Relaxed structures from a DFT study of gaseous SiCl3(hmds); name: (bis(trimethylsilyl)amino)trichlorosilane

They can include metastable forms and fragments. An ion may have rearranged or come apart. Learned potentials proposed many of the starting structures.

The neutral form of SiCl3(hmds) (6 C, 3 Cl, 18 H, 1 N and 3 Si atoms, singlet), relaxed in ωB97X-D3(BJ):
31
pbc="F F F"
Si 0.132 2.375 -0.478
Cl -1.611 3.43 -0.479
Cl 1.376 3.416 0.759
Cl 0.965 2.564 -2.337
C -2.167 -1.387 -0.19
Si -0.975 -0.291 -1.129
C 0.245 -1.283 -2.139
C -2.043 0.684 -2.315
N -0.067 0.766 -0.03
Si 0.916 0.058 1.264
C 0.525 0.858 2.906
C 0.545 -1.76 1.51
C 2.723 0.175 0.804
H -2.583 -0.86 0.683
H -1.73 -2.334 0.152
H -3.008 -1.631 -0.859
H -0.286 -1.988 -2.799
H 0.945 -1.863 -1.519
H 0.839 -0.606 -2.772
H -1.513 1.443 -2.905
H -2.457 -0.054 -3.022
H -2.888 1.166 -1.803
H -0.556 0.787 3.105
H 1.048 0.308 3.706
H 0.817 1.913 2.971
H 1.303 -2.125 2.223
H -0.441 -1.93 1.964
H 0.628 -2.376 0.604
H 3.065 1.207 0.645
H 3.343 -0.27 1.599
H 2.909 -0.391 -0.123

The cation of SiCl3(hmds) (6 C, 3 Cl, 18 H, 1 N and 3 Si atoms, charge +1, doublet), relaxed in ωB97X-D3(BJ):
31
pbc="F F F"
Si 0.182 2.471 -0.444
Cl -1.653 3.253 -0.27
Cl 1.425 3.449 0.786
Cl 0.957 2.511 -2.295
C -2.162 -1.321 -0.128
Si -1.03 -0.311 -1.202
C 0.301 -1.248 -2.108
C -2.056 0.692 -2.372
N -0.008 0.739 -0.062
Si 0.959 -0.036 1.312
C 0.447 0.87 2.851
C 0.572 -1.834 1.531
C 2.714 0.168 0.729
H -2.476 -0.777 0.776
H -1.743 -2.29 0.167
H -3.072 -1.512 -0.72
H -0.208 -1.971 -2.769
H 0.982 -1.81 -1.456
H 0.89 -0.57 -2.742
H -1.514 1.445 -2.956
H -2.466 -0.042 -3.088
H -2.91 1.168 -1.871
H -0.648 0.855 2.966
H 0.87 0.307 3.701
H 0.798 1.905 2.918
H 1.335 -2.203 2.238
H -0.407 -2.002 2
H 0.652 -2.448 0.626
H 3.031 1.209 0.589
H 3.361 -0.284 1.5
H 2.879 -0.386 -0.208

The anion of SiCl3(hmds) (6 C, 3 Cl, 18 H, 1 N and 3 Si atoms, charge -1, doublet), relaxed in ωB97X-D3(BJ):
31
pbc="F F F"
Si 0.006 2.419 -0.505
Cl -1.852 3.041 0.654
Cl 1.397 3.414 0.744
Cl 1.44 2.245 -2.3
C -2.25 -1.274 -0.305
Si -0.941 -0.247 -1.187
C 0.174 -1.374 -2.195
C -1.893 0.823 -2.397
N -0.019 0.722 -0.081
Si 0.907 0.064 1.225
C 0.486 0.858 2.869
C 0.535 -1.767 1.501
C 2.743 0.149 0.858
H -2.779 -0.644 0.428
H -1.849 -2.154 0.215
H -2.99 -1.626 -1.045
H -0.418 -1.978 -2.904
H 0.763 -2.061 -1.57
H 0.876 -0.747 -2.767
H -1.228 1.428 -3.03
H -2.482 0.154 -3.048
H -2.588 1.499 -1.876
H -0.6 0.784 3.04
H 1.005 0.326 3.685
H 0.757 1.921 2.909
H 1.278 -2.138 2.228
H -0.462 -1.921 1.939
H 0.619 -2.388 0.597
H 3.065 1.178 0.648
H 3.332 -0.245 1.704
H 2.966 -0.459 -0.034

The neutral form of SiCl2(hmds) (6 C, 2 Cl, 18 H, 1 N and 3 Si atoms, doublet), relaxed in ωB97X-D3(BJ):
30
pbc="F F F"
Si -2.298 0.675 -0.815
Cl -2.529 0.426 -2.853
Cl -2.639 2.677 -0.427
C 0.17 -2.656 -0.371
Si -0.619 -1.306 0.65
C -2.335 -1.882 1.124
C 0.343 -1.011 2.226
N -0.754 0.194 -0.273
Si 0.676 1.203 -0.556
C 0.484 2.17 -2.141
C 0.911 2.369 0.883
C 2.201 0.138 -0.76
H -0.366 -2.772 -1.327
H 1.228 -2.466 -0.596
H 0.106 -3.615 0.169
H -2.953 -2.13 0.246
H -2.877 -1.132 1.72
H -2.246 -2.797 1.733
H 0.388 -1.948 2.805
H -0.16 -0.254 2.848
H 1.376 -0.678 2.053
H 1.394 2.776 -2.29
H 0.379 1.499 -3.006
H -0.375 2.855 -2.133
H 1.07 1.824 1.825
H 1.786 3.017 0.714
H 0.028 3.014 1.007
H 3.059 0.81 -0.929
H 2.113 -0.516 -1.641
H 2.439 -0.484 0.114

The cation of SiCl2(hmds) (6 C, 2 Cl, 18 H, 1 N and 3 Si atoms, charge +1, singlet), relaxed in ωB97X-D3(BJ):
30
pbc="F F F"
Si -2.245 0.417 0.528
Cl -3.35 -0.46 -0.94
Cl -2.43 2.451 0.368
C -2.773 -0.187 2.178
Si 0.437 -1.219 -0.012
C 1.133 -1.871 1.564
C -0.126 -2.485 -1.22
N -0.586 0.144 0.188
Si 0.506 1.253 -0.514
C 0.139 1.881 -2.2
C 1.347 2.403 0.647
C 1.923 -0.255 -1
H -2.19 0.3 2.974
H -3.839 0.032 2.339
H -2.637 -1.278 2.25
H 1.61 -1.078 2.16
H 1.866 -2.674 1.388
H 0.314 -2.295 2.169
H -0.971 -3.044 -0.786
H 0.671 -3.208 -1.45
H -0.48 -2.025 -2.155
H 1.048 2.258 -2.694
H -0.322 1.105 -2.828
H -0.573 2.718 -2.118
H 1.76 1.872 1.518
H 2.154 2.967 0.152
H 0.605 3.128 1.016
H 2.59 0.617 -0.855
H 1.825 -0.435 -2.078
H 2.593 -1.034 -0.588

The anion of SiCl2(hmds) (6 C, 2 Cl, 18 H, 1 N and 3 Si atoms, charge -1, singlet), relaxed in ωB97X-D3(BJ):
30
pbc="F F F"
Si -2.585 0.835 -0.123
Cl -2.521 1.8 -2.133
Cl -2.454 2.703 1.083
C 0.554 -2.343 -0.338
Si -0.604 -1.261 0.688
C -2.178 -2.276 0.837
C 0.087 -1.144 2.436
N -0.859 0.294 -0.027
Si 0.507 1.17 -0.653
C 0.369 3.036 -0.653
C 2.061 0.868 0.389
C 0.91 0.619 -2.406
H 0.108 -2.529 -1.328
H 1.553 -1.913 -0.493
H 0.678 -3.317 0.166
H -2.68 -2.389 -0.136
H -2.903 -1.82 1.525
H -1.909 -3.279 1.216
H 0.129 -2.144 2.901
H -0.578 -0.509 3.045
H 1.094 -0.706 2.471
H 1.284 3.437 -1.125
H -0.506 3.395 -1.21
H 0.301 3.427 0.373
H 2.369 -0.184 0.473
H 2.893 1.425 -0.076
H 1.919 1.268 1.406
H 1.787 1.166 -2.792
H 0.05 0.83 -3.06
H 1.126 -0.459 -2.457
